First-principles data

| Compound | System | Functional | Ti charge in Knizia's intrinsic atomic orbital scheme [e] | Average net charge per Cl ligand from IAO population analysis [e] | IAO charge per coordinated OH group (avg.) [e] | net IAO charge on the coordinated water molecule [e] | Partial charge on the most positive H atom from intrinsic atomic orbital analysis [e] | Ti spin population |
|---|---|---|---|---|---|---|---|---|
| TiCl₂(OH)₃(H₂O)²⁻ ion in water solution | distorted octahedral geometry, doublet spin state | ωB97M-V/SMD//B3LYP-D4 with no outer waters | 1.23 | -0.75 | -0.59 | 0.04 | 0.404 | 0.98 |